Simulation summary

crystal	symmetry	case	functional	average electron effective mass [m_0]
ZnSn3O4	Amm2, no. 38	-	PBE+D3(BJ)	0.38
ZrHfSiGeTe8	-	isolated sheet	optB88-vdW	0.44